pristine tungsten (110) surface, one impact of a neutral 35 eV Ar atom, incidence: normal, aim offset: 0.1 Å from the highest W, impact parameters: 0.10 Å (W, top) and 1.48 Å (W, 2.1 Å below top), slab: 0 K, depth origin: highest host atom (negative = above) by r2SCAN molecular dynamics (remark: one trajectory, not a mean) -> gain in potential energy (at 1 fs) -0.03 eV, gain in potential energy (at 6 fs) -0.03 eV, gain in potential energy (at 11 fs) 0.09 eV, gain in potential energy (at 16 fs) 0.95 eV, gain in potential energy (at 21.3 fs) 10.96 eV, gain in potential energy (at 26.1 fs) 29.46 eV